DFT results

Crystal	Space group	System	Functional	Remark	Result
clean (0001) face of Al2O3 in the alpha phase	-	surface Al atom (bonded to 6 O; 0.7 Å below the adsorbate-free surface's top heavy atom) beside the adsorbed product of the step SiMe3Cl → SiMe3* + Cl*, adsorption density 0.73 nm⁻²	HSE06 ΔSCF on r²SCAN+rVV10 geometries	its lab check passed, but had no case like this; the product may have lower forms	XPS chemical shift of Al 2p3/2 from the substrate component 0.05 eV
P63mc 4H-SiC with 2.08% In occupancy of the C sublattice (1.0×10²¹ cm⁻³)	-	periodic supercell, dopant charge state q = 0, h site next to 4 Si, undoped r2SCAN cell parameters, site point group 3m, SOC not included	TASK on r²SCAN geometries	not checked against measurements; another form is close in energy, and other methods may prefer it	In share of the CB edge 3.7 %; spin splitting at the bottom of the conduction band (E_minority − E_majority) 0.019 eV
splitting of CH3OH* into co-products CH3* and OH* on the (211) face of iridium	-	-	r²SCAN+rVV10//rev-vdW-DF2	the same calculation in rev-vdW-DF2 missed its lab check	forward barrier Ea,fwd, referenced to the adsorbed reactant 1.60 eV; TS energy vs. gas-phase reactant 0.49 eV
C1 Ru3 Sc1	Pm-3m	-	r²SCAN	not checked against measurements	SF, summed over both spins 23.4 Å⁻²; average Fermi velocity 5.06 ×10⁵ m/s; g(EF), electronic density of states per atom at the Fermi level 0.446 states/(eV atom)
amorphous HfO2 with 6.7×10¹⁴ OH/cm²	-	HfI4 adsorbed on a full inhibitor layer of (dimethylamino)trimethylsilane (bound by SiMe3(NMe2) + H* → SiC3H9* + C2H7N; 2.5 per nm²), 1.19 nm² surface unit cell, gas-phase pressure of 10 Pa	transition-state theory on optB88-vdW//r²SCAN+rVV10	not checked against measurements; one patch of a glass that a learned potential made; with estimated vibrations	base-10 logarithm of the equilibrium fractional coverage of the intact adsorbate at 250 °C, without reactions -6.0
fluorine-covered α-cristobalite SiO2(101) at 4.9 F atoms/nm²	-	etch step (*O)SiF3 + H(g) → *OH + SiF3(g) (H• breaking the last Si-O back bond, from the O side; once the site has reacted with 2 HF), A_cell = 1.63 nm²	HSE06-D3(BJ)//r²SCAN+rVV10 with a CCSD(T) cluster correction	not checked against measurements	pre-reaction adsorption energy (negative = favorable) -0.01 eV; energy of reaction for infinitely separated reactants and products 1.12 eV; energy of reaction from infinitely separated reactants to surface-bound products prior to desorption 0.66 eV
bare TiN(100)	-	reaction IiPr → C9H15N2* + H* (by C-H scission, on the surface's metal atoms; IiPr = 1,3-diisopropylimidazol-2-ylidene), 1.16 nm² cell, gas at 10 Pa	transition-state theory on r²SCAN+rVV10	this method missed its lab check on sticking probabilities	log10 of the backward rate constant (s⁻¹) at 250 °C -1.3; log10 of the reactive sticking coefficient at 250 °C -4.3
clean AlN(0001) with N adatoms	-	reaction 2 N (adatoms) → N2(g) (desorption of a group V dimer) at two adatoms in neighbouring hollows (bare N and bare N), not counting the cost of moving one adatom there from the 2×2 pattern, 1.00 nm² cell	r²SCAN+rVV10	not checked against measurements; the products lie above the transition state; the saddle covers only part of the step	overall reaction barrier, maximum energy rise from any state to a subsequent state, including product desorption 3.43 eV
an isolated pair of neutral Mn and As atoms	-	lowest electronic state found	scalar-relativistic r²SCAN	-	energy of the HOMO with the atoms 1.2 Å apart -4.12 eV; energy of the HOMO with the atoms 1.3 Å apart -3.57 eV; energy of the HOMO with the atoms 1.4 Å apart -4.05 eV; energy of the HOMO with the atoms 1.5 Å apart -4.14 eV; energy of the HOMO with the atoms 1.6 Å apart -4.22 eV; energy of the HOMO with the atoms 1.8 Å apart -4.34 eV
reaction Rh(acac)3* + H* → Rh(acac)2* + Hacac* on Rh(111)	-	Hacac: acetylacetone (enol), acac: acetylacetonate	harmonic transition-state theory on rev-vdW-DF2	this method missed its lab check on barriers; only an estimate, as no saddle converged	log10(kf/s⁻¹) at 200 °C, per site at unit coverages -2.5; log10(kf/s⁻¹) at 300 °C, per site at unit coverages 0.4; log10(kf/s⁻¹) at 400 °C, per site at unit coverages 2.5; log10(k_rev/s⁻¹) at 300 °C, per site at unit coverages -8.4
clean (110) facet of W	-	reaction MoOF4 → MoF4* + O* at a full inhibitor layer of butanethiol (bound by BuSH → C4H9* + S* + ½ H2; 2.7 per nm²), in-plane cell area 1.48 nm²	r²SCAN+rVV10	an unconfirmed saddle; the inhibitors move aside, over an unknown barrier	Bader charge of the reacting Mo atom at the transition state 2.11 e; Bader charge of the reacting O atom at the transition state -1.15 e
sublimation of 1/3 Os3(CO)12(s) to OsC4O4(g)	-	molecular solid, space group: P21/c, formula units per primitive cell: 4	r²SCAN-D4//rev-vdW-DF2	the same calculation in rev-vdW-DF2 missed its lab check on differences between like compounds	magnitude of the static lattice energy (vibrations neglected) 196.3 kJ mol⁻¹; molar sublimation enthalpy Δ_subH_m(298 K) 190.1 kJ mol⁻¹
a shorted capacitor of polar (Pca21) Hf0.5Zr0.5O2 (001) between Ti-ended TiN(111) electrodes	-	8 cation planes thick, ordered alloy, rock-salt TiN strained to fit the film, abrupt single-domain model, polarization counted from cubic fluorite, with 1 O added for each outermost cation at its top interface, polarized toward the top interface	r²SCAN+rVV10	not checked against measurements; a band edge is near the Fermi level in r2SCAN+rVV10, so carriers may spill into the film; the reference film became distorted at an interface	top-contact Schottky barrier for electrons minus that of the stoichiometric contact -0.24 eV
amorphous 3:1:1 indium-gallium-zinc oxide	-	O atom (bonded to 4 In; 3.41 Å from the defect) at an O vacancy (charge +2; the missing O was bonded to 2 In, 1 Ga and 1 Zn; nearest metals Zn at 2.1 Å, In at 2.5 Å, In at 2.5 Å, Ga at 2.7 Å and In at 3.5 Å)	r²SCAN	such values missed their lab check; a learned potential made the glass; includes a lasting rearrangement of the glass; the sign means little, as η is near 1	¹⁷O quadrupolar coupling constant C_Q -1.73 MHz; EFG asymmetry parameter η 0.98
low-density amorphous InGaZnO4 (5.53 g/cm³)	-	Zn atom (bonded to 4 O; 3.50 Å from the defect) at interstitial H (charge -1; as a hydroxyl; nearest metals Ga at 2.4 Å, Zn at 2.5 Å, Ga at 2.7 Å, In at 2.9 Å and Zn at 3.0 Å)	LAK on r²SCAN geometries	such values missed their lab check; a learned potential made the glass; metals trap two of the electrons, and in HSE06 such forms are almost never as stable as charge +1; includes a lasting rearrangement of the glass	⁶⁷Zn quadrupole coupling C_Q (eQV_zz/h) 40.0 MHz
clean NiSi(010) surface (indexed in Pnma with b as the shortest axis)	-	N atom (bonded to 2 H, and to Si of the surface) of intact adsorbed NH2, adsorption density 0.89 nm⁻²	r²SCAN on r²SCAN+rVV10 geometries	the thin slab distorts; the surface is metastable, as it has a lower form	Bader effective charge of nitrogen in the ground state -1.64 e; final-state partial charge on N from Bader analysis, including the charge of the core hole -1.44 e; ΔN_Bader of the adsorbate (core-hole state minus ground state, overestimates charge transfer) 0.33
Al1 Os1	Pm-3m	interstitial B atom (B_i), B2H6 and H2 partial pressures of 1 bar each, compound formation neglected	r²SCAN	not checked against measurements	common logarithm of the equilibrium B-to-host atom ratio in solid solution at 100 °C -7.9; common logarithm of the equilibrium B-to-host atom ratio in solid solution at 400 °C -2.1
surface reaction SiCH3* + H* → CH4* + Si* on the Cu(111) surface	-	-	rev-vdW-DF2	not checked against measurements	reaction energy with each species adsorbed separately 0.38 eV
O out-diffusion at the Ru(0001) surface	-	5.2 O/nm² adlayer (3/cell), weakest-bound atom, 2.15–4.3 Å deep → subsurface ≤ 2.15 Å deep, most stable site of each range, rest on the surface	r²SCAN+rVV10 on rescaled rev-vdW-DF2 geometries	not checked against measurements	ZPE-uncorrected overall barrier 1.56 eV
Ni at the coincidence boundary between Mo (001) and TiN (001)	-	solute coverage 1 atom per 0.79 nm², 8:9 coincidence cell, 45° rotation, TiN strained -0.7% and -0.7%	r²SCAN	this method missed its lab check; an idealized interface, with no sites tried inside the TiN	solute-induced change in the work of separation per solute atom in the Rice-Wang model, solute on the Mo side after fracture (negative = embrittling) 1.23 eV; Δ(2γ_int), solute on the Mo fracture surface 0.25 J m-2
adsorbed layer of O atoms on Si-terminated NiSi2(111)	-	slab cell with a surface area of 1.15 nm²	rev-vdW-DF2	not checked against measurements	average formation energy per adsorbate at a coverage of 0.9 nm⁻², relative to gas-phase O2 -2.49 eV
aqueous cleavage of the Si-O bond of SiH(OH)2-OSiH3 (a cluster model of hydrogen silsesquioxane) by water (helped by H3PO4)	-	plus 3 explicit H2O, etchant conc. 1 M, proceeding associatively	ωB97M-V/SMD//B3LYP-D4	this method missed its lab check	electronic energy of the post-reactive complex measured from the reactants at infinite separation -29.3 kJ mol⁻¹
amorphous In-Zn oxide (In:Zn = 1:1)	-	O atom (bonded to 1 In and 3 Zn; 3.22 Å from the defect) at interstitial H (charge -1; as H on metal; nearest metals Zn at 1.7 Å, Zn at 1.8 Å, In at 2.8 Å, Zn at 2.9 Å and Zn at 3.1 Å)	r²SCAN	such values missed their lab check; a learned potential made the glass; usually not the lowest form at this charge	¹⁷O quadrupolar coupling constant C_Q -2.81 MHz; EFG asymmetry parameter η 0.61
adsorbate-free Si(100) with buckled Si-Si dimers in a p(2×2) arrangement	-	C atom (bonded to 3 H and S) of intact adsorbed MeSH, adsorption density 0.85 nm⁻²	r²SCAN ΔSCF on r²SCAN+rVV10 geometries	its lab check passed, but had no case like this; at best metastable, as a reacted form is lower; less sure, as electrons probably drifted into a level that the hole pulls down	binding energy Eb of the carbon 1s level with respect to the vacuum level of the surface without adsorbates (calibrated to one measured line) 290.74 eV
O vacancy in the vicinity of the a-InGa3Zn2O8/a-Al2O3 interface	-	0.3 Å into the amorphous InGa3Zn2O8 from interface 1, total charge +2, reaction: H in the O vacancy + H on a nearby anion → the vacancy + H2	r²SCAN	one path at one site in one model; only H's modes are counted; not checked against measurements	ZPE correction to the forward barrier (H) -0.166 eV; ZPE correction to Ea,fwd with D in place of H -0.117 eV; zero-point energy correction to the reverse barrier for hydrogen -0.017 eV; zero-point correction to the reverse barrier with deuterium -0.012 eV; ZPE correction to ΔE_rxn with ordinary hydrogen (protium) -0.149 eV; ZPE correction to ΔE_rxn with D in place of H -0.105 eV
ruthenium monoaluminide	Pm-3m	free-standing 0.63 nm thick (110) film, 3 layers of atoms, upper face decorated with ordered oxygen adatoms at an areal density of 7.9 nm⁻²	PBEsol on rescaled r²SCAN geometries	not checked against measurements	[E(slab + n O) − E(slab) − (n/2) E(O2)]/n without ZPE -3.21 eV
Si–O bond cleavage in SiF3-OB(OH)3⁻ (borosilicate glass cluster model) by H3PO4 in aqueous solution	-	plus 3 explicit H2O, etchant conc. 1 M, proceeding associatively	PBE0-D3(BJ)/SMD//B3LYP-D4	this method missed its lab check	effective activation Gibbs energy at 25 °C (maximum rise above the lowest preceding minimum, reactants included) 29.6 kJ mol⁻¹; lg(k/s⁻¹) per bond from Eyring theory at 25 °C and c(etchant) = 1 mol/L 7.6
Mg-doped anatase TiO2 (1 Mg substituting for Ti and 1 interstitial Mg per 8 formula units)	-	space group P1, fully optimized lattice, most stable atomic arrangement found	LDA	not checked against measurements	computed bandgap energy 1.94 eV
NH2OH + Ta(O)(OH)2(OTa(O)(OH)2) → Ta(O)(OH)2(ONH2) + Ta(O)(OH)3 (in water)	-	pure water as a continuum only, non-dissociated solutes at 1 mol/L	LC-ωPBE-D3(BJ)/SMD//B3LYP-D4	checked against only a few measurements	ΔG_rxn at 25 °C -12.3 kJ mol⁻¹
single N-for-O substitution in an amorphous oxide with cation composition In:Ga:Zn = 1:1:2	-	O site, first coordination shell in the undefected structure: 2 Ga (1.84, 1.88 Å) + 1 Zn (1.97 Å)	HISS	a learned potential made the glass; not checked against measurements, and a related check on crystals missed; a single hole may be bound too weakly; one site in one model	(0/-1) defect level below the bottom of the conduction band 0.90 eV; (0/-1) defect level above the top of the valence band 2.52 eV
an interstitial N2 molecule in amorphous In-Ga-Zn oxide (In:Ga:Zn = 3:2:1)	-	at a site beside a void where it rests at charge 0 as an N2 molecule, with N bonded to no metal, and N bonded to In at 2.49 Å, Fermi level at the conduction band minimum, against N2 gas	HSE06 (relaxed in HSE06)	a learned potential made the glass; not checked against measurements; without dispersion; one site in one model	ΔEf (charge 0) 1.95 eV
gaseous V(O)Me⁺	-	cation of: methyloxovanadium	ωB97M-V//ωB97X-D3(BJ)	-	multiplicity of the electronic ground state 2